Calculated properties

tetragonal CsLiSnN2 (space group No. 115), biaxial ε∥ = +0.5%, (001) plane
functional: PBE0@PBE
calculated direct gap Eg,dir: 2.463 eV

monoclinic Li4Cr3FeO8 (space group No. 5)
functional: PBE+U
cell length a: 10.33 Å
unit-cell edge length b: 5.904 Å
lattice parameter c: 5.133 Å
β (conventional cell): 109.4 degrees